Compound & System & Theory & Remark & Log10 of the defect's diffusivity in cm²/s (charge +1, at 100 °C) & Log10 of the defect's diffusivity in cm²/s (charge +1, at 200 °C) & Log10 of the defect's diffusivity in cm²/s (charge +1, at 300 °C) & Log10 of the defect's diffusivity in cm²/s (charge +1, at 400 °C) \\
\hline
hydrogen interstitial defect in amorphous In-Ga-Zn oxide of metal composition In:Ga:Zn = 1:1:2 & 162-atom sample no. 2 & r2SCAN + transition-state theory & a learned potential made the glass; the activation energy is too high, to judge by measurements & -15.7 & -13.0 & -11.3 & -10.0 \\